DFT results

With ωB97M-V/C-PCM//B3LYP-D4, we obtain for Si-N scission by H3PO4 (aqueous, H-rich nitride or polysilazane cluster model SiH3-NHSiH3) (3 additional explicit H₂O, etchant at 1 mol L⁻¹, associative reaction path) (remark: this method missed its lab check; no saddle was found, so a constrained structure stands in for it) a relative Gibbs energy of TS1 (Si-O formation, 25 °C, separated reactants taken as zero) of 58.1 kJ/mol.
With LC-ωPBE-D3(BJ)/SMD//B3LYP-D4, we obtain for aqueous-phase rupture of the Ge–Si linkage in GeH(OH)2-SiH3, a cluster mimicking SiGe, by HF2⁻ in the presence of NH4⁺ (associative reaction path, 1 M etchant as a preformed complex, 3 added explicit waters) (remark: this method missed its lab check; no saddle was found, so a constrained structure stands in for it) a relative Gibbs energy of TS1 (Ge-F formation, 25 °C, separated reactants taken as zero) of 54.3 kJ/mol.
Calculations on the reaction of HF2⁻ with the SiGe oxide model cluster Ge(OH)F2-OSiH3 in water that breaks the Ge–O bond (3 additional explicit H₂O, etchant at 1 mol L⁻¹, associative reaction path) with LC-ωPBE-D3(BJ)/SMD//B3LYP-D4 (remark: this method missed its lab check; in ωB97M-V/SMD it lies below a neighboring minimum, so is no barrier from that side) yield a G(TS1) − G(separated reactants) for Ge–F bond formation with H transfer at 25 °C of 23.8 kJ/mol and a G_rel of the 3rd TS (H transfer, T = 25 °C, zero at separated reactants) of -35.0 kJ/mol.
With LC-ωPBE-D3(BJ)/SMD//B3LYP-D4, we obtain for the aqueous cleavage of the Y-O bond of Y(OH)2(H2O)-OSi(OH)3 (a cluster model of a silicate of Y) by F⁻ (3 further explicit waters, etchant at 1 mol/L, a path on which the metal first binds the new group) (remark: this method missed its lab check; includes the metal's uptake of water; the metal may hold too few waters; forms with a further bridge, which can be much lower, were left out) a relative Gibbs energy of TS1 (Y-F formation, 25 °C, separated reactants taken as zero) of -5.0 kJ/mol, a free energy at 25 °C of the intermediate with the bond unbroken and a new non-aqua ligand on the metal centre, relative to the isolated reactants of -45.4 kJ/mol, a Gibbs energy of the Y–O cleavage transition state (TS2) at 25 °C measured from the reactants at infinite separation of -11.5 kJ/mol and a ΔG(separated reactants → product complex) at 25 °C of -36.8 kJ/mol.
With LC-ωPBE-D3(BJ)/SMD//B3LYP-D4, we obtain for the Si(NH2)2(OH)-NHSiH3 + H2O reaction in aqueous solution (Si–N cleavage, silicon nitride cluster model) (+6 explicit H2O, pure H2O, associative) (remark: this method missed its lab check; in ωB97M-V/SMD it lies below a neighboring minimum, so is no barrier from that side) a relative Gibbs energy of TS1 (Si-O formation, 25 °C, separated reactants taken as zero) of 44.3 kJ/mol, a relative free energy of the second transition structure (H transfer) at 25 °C, with the sum of the isolated reactants set to zero of 40.4 kJ/mol, a TS3 Gibbs energy vs. free reactants (2 H transfers, 25 °C) of 34.3 kJ/mol, a free energy of the fifth transition state (hydrogen transfer) with respect to the isolated reactants at 25 °C of 11.2 kJ/mol and a G_rel of the 6th TS (Si–N bond scission, T = 25 °C, zero at separated reactants) of 0.7 kJ/mol.
With PBE0-D3(BJ)/SMD//B3LYP-D4, we obtain for the aqueous cleavage of the Sn-O bond of Sn(OH)3-OGa(OH)2(H2O) (a cluster model of an oxide of In, Ga, Zn or Sn, such as IGZO or ITO) by HCl (3 further explicit waters, etchant at 1 mol/L, its parts already together, a path on which the metal first binds the new group) (remark: this method missed its lab check; includes the metal's uptake of water; the metal may hold too few waters; forms with a further bridge, which can be much lower, were left out) a relative Gibbs energy of TS1 (Sn-Cl formation, 25 °C, separated reactants taken as zero) of -34.6 kJ/mol, a free energy at 25 °C of the intermediate with the bond unbroken and a new non-aqua ligand on the metal centre, relative to the isolated reactants of -101.6 kJ/mol, a Gibbs energy of the Sn–O cleavage transition state (TS2) at 25 °C measured from the reactants at infinite separation of -54.0 kJ/mol and a ΔG(separated reactants → product complex) at 25 °C of -88.5 kJ/mol.
Calculations on HF-induced splitting of Ge(OH)-OGeOH (GeO model cluster) at its Ge–O bond with H3O⁺ as co-reactant under aqueous conditions (associative reaction path, 1 M etchant as a preformed complex, 3 added explicit waters) with r²SCAN-D4/SMD//B3LYP-D4 (remark: this method missed its lab check; no saddle was found, so a constrained structure stands in for it) yield a relative Gibbs energy of TS1 (Ge-O formation, 25 °C, separated reactants taken as zero) of 19.5 kJ/mol.
With ωB97M-V/C-PCM//B3LYP-D4, we obtain for scission of the Si-O bond of Si(OH)3-OSi(CH3)3 by acid hydrolysis with H3O⁺ in aqueous medium, with Si(OH)3-OSi(CH3)3 a cluster model of a silylated oxide or low-k film (3 additional explicit H₂O, etchant at 1 mol L⁻¹, associative reaction path) (remark: this method missed its lab check; in ωB97M-V/SMD it lies below a neighboring minimum, so is no barrier from that side; probably too high, as the hydronium must stay beside the bond) a relative Gibbs free energy of TS1 (Si-O bond forming and 2 H transfers, 25 °C, separated reactants set to zero) of 79.4 kJ/mol.
With ωB97M-V/C-PCM//B3LYP-D4, we obtain for ZrO2 etching in water (cluster Zr(OH)3-OZr(OH)3, Zr-O bond broken by 2 HF) (with 3 extra waters treated explicitly, 1 mol L⁻¹ preassembled etchant, metal first coordinates the incoming group) (remark: this method missed its lab check; includes the metal's uptake of water; the metal may hold too few waters; forms with a further bridge, which can be much lower, were left out) a relative Gibbs energy of TS1 (Zr-F formation, 25 °C, separated reactants taken as zero) of -100.5 kJ/mol, a second-intermediate free energy referenced to the free reactants (bond not yet broken, entering group other than water bonded to the metal, 25 °C) of -181.0 kJ/mol, a free-energy change at 25 °C on going from the isolated reactants to the third transition state (formation of the Zr-F bond) of -141.9 kJ/mol and a relative Gibbs energy of IM3 (bond unbroken, new non-aqua ligand on the metal center, separated reactants = 0, 25 °C) of -231.8 kJ/mol.
With ωB97M-V/SMD//B3LYP-D4, we obtain for the cleavage of the Si–O bond of Si(OH)F2-OH by HF in the presence of H3O⁺ in water (associative reaction path, 1 M etchant as a preformed complex, 3 added explicit waters) (remark: this method missed its lab check) a G(TS1) − G(separated reactants) for Si–F bond formation with H transfer at 25 °C of 44.8 kJ/mol, a Gibbs energy change from the separated reactants to the first intermediate (adduct) at 25 °C of 19.3 kJ/mol and a Gibbs free energy of the second intermediate (adduct) relative to the separated reactants at 25 °C of 5.8 kJ/mol.
With ωB97M-V/C-PCM//B3LYP-D4, we obtain for the aqueous cleavage of the Ga-O bond of Ga(OH)2(H2O)-OGa(OH)2(H2O) (a cluster model of Ga2O3) by NH2OH (by its O) (3 further explicit waters, etchant at 1 mol/L, a path on which the metal first binds the new group) (remark: this method missed its lab check; includes the metal's uptake of water; the metal may hold too few waters; forms with a further bridge, which can be much lower, were left out) a G(TS1) − G(separated reactants) for Ga–O bond formation with H transfer at 25 °C of -0.6 kJ/mol, a free energy at 25 °C of the intermediate with the bond unbroken and a new non-aqua ligand on the metal centre, relative to the isolated reactants of -23.7 kJ/mol and a Gibbs energy of the Ga–O cleavage transition state (TS2) at 25 °C measured from the reactants at infinite separation of 3.3 kJ/mol.
Calculations on Si-Si bond cleavage in SiH(OSiH3)2-SiH3 (a cluster model of the native oxide on silicon) by NH2O⁻ in aqueous solution (3 additional explicit H₂O, etchant at 1 mol L⁻¹, associative reaction path) with LC-ωPBE-D3(BJ)/SMD//B3LYP-D4 (remark: this method missed its lab check; in ωB97M-V/SMD it lies below a neighboring minimum, so is no barrier from that side) yield a G(TS1) − G(separated reactants) for Si–O bond formation with H transfer at 25 °C of 27.5 kJ/mol.
Calculations on F⁻-induced Si–Si bond scission in the silicon model cluster Si(SiH3)F2–SiH3 in water (A-type (associative) path, +1 explicit H2O, 1 M etchant) with ωB97M-V/C-PCM//B3LYP-D4 (remark: this method missed its lab check; no saddle was found, so a constrained structure stands in for it; in ωB97M-V/SMD it lies below a neighboring minimum, so is no barrier from that side; with so few waters the separated reactants lie too high, so the etchant seems too reactive) yield a relative Gibbs energy of TS1 (Si-F formation, 25 °C, separated reactants taken as zero) of 27.8 kJ/mol and a Gibbs free energy of TS2 (Si–Si bond cleavage) relative to the separated reactants at 25 °C of 1.2 kJ/mol.
Calculations on the aqueous cleavage of the Si-N bond of SiF3-N(SiH3)2 (a cluster model of silicon nitride) by HF2⁻ (6 further explicit waters, etchant at 1 mol/L, associative path) with ωB97M-V/C-PCM//B3LYP-D4 (remark: this method missed its lab check; no saddle was found, so a constrained structure stands in for it) yield a relative Gibbs energy of TS1 (Si-F formation, 25 °C, separated reactants taken as zero) of 39.1 kJ/mol.
Calculations on SiH2F-SiH3 + OH⁻ + N(CH3)4⁺ (aqueous Si–Si cleavage, Si cluster model) (associative reaction path, 1 M etchant as a preformed complex, 3 added explicit waters) with ωB97M-V/SMD//B3LYP-D4 (remark: this method missed its lab check; no saddle was found, so a constrained structure stands in for it; in ωB97M-V/SMD it lies below a neighboring minimum, so is no barrier from that side) yield a relative Gibbs energy of TS1 (Si-O formation, 25 °C, separated reactants taken as zero) of 24.5 kJ/mol.
With ωB97M-V/SMD//B3LYP-D4, we obtain for the aqueous cleavage of the Si-N bond of Si(SiH3)3-NHSiH3 (a cluster model of silicon-rich nitride) by acid hydrolysis with H3O⁺ (3 further explicit waters, etchant at 1 mol/L, associative path) (remark: this method missed its lab check; no saddle was found, so a constrained structure stands in for it) a relative Gibbs energy of TS1 (Si-O formation, 25 °C, separated reactants taken as zero) of 39.7 kJ/mol.